DFT results

Zr2NbMoN4 (Pmm2), substitutional Pb impurity at the Nb site, 1 out of 4 / PBE / density of states within about 0.4 eV of the Fermi energy 0.349 states/eV per atom
WMo3N4 (P-6m2) / PW91 / density of states within about 0.4 eV of the Fermi energy 0.424 states/eV per atom
Nb2WMoS8 (P3m1) / GFN1-xTB (tight binding) / density of states within about 0.4 eV of the Fermi energy 0.479 states/eV per atom
PdZnAl4 (R-3m) / TPSS / density of states within about 0.4 eV of the Fermi energy 0.301 states/eV per atom